rev-vdW-DF2 run on [Al(N(CH3)2)2I] adsorbed on the Al3Sc(111) slab with both Al and Sc in its terminating layer (remark: some starts fell apart, so it may be short-lived) finished: minimum Al(ads)-Al(surf) bond distance = 2.71 Å, shortest interfacial Al–Sc bond, adsorbate Al to surface Sc = 2.94 Å, shortest interfacial N–Sc bond, adsorbate N to surface Sc = 2.39 Å, shortest interfacial N–Al bond, adsorbate N to surface Al = 2.11 Å, longest Al-N bond length in the adsorbate = 1.94 Å, internal C-N bond length of the adsorbate = 1.48 Å
rev-vdW-DF2 run on Al(C2H5) surface species on a RuAl(100) slab with aluminum termination finished: minimum Al(ads)-Al(surf) bond distance = 2.67 Å, shortest interfacial Al–Ru bond, adsorbate Al to surface Ru = 3.13 Å, shortest interfacial C–Al bond, adsorbate C to surface Al = 2.32 Å, internal Al-C bond length of the adsorbate = 2.16 Å, longest C-H bond length in the adsorbate = 1.12 Å, d_C–C of the adsorbed species = 1.53 Å
rev-vdW-DF2 run on Al(C2H5)2I adsorbed on Al-terminated θ-CuAl2(001) finished: minimum Al(ads)-Al(surf) bond distance = 2.81 Å, shortest interfacial I–Al bond, adsorbate I to surface Al = 2.80 Å, internal Al-C bond length of the adsorbate = 2.00 Å, d_max(C-C) within the adsorbate = 1.54 Å, internal Al-I bond length of the adsorbate = 2.73 Å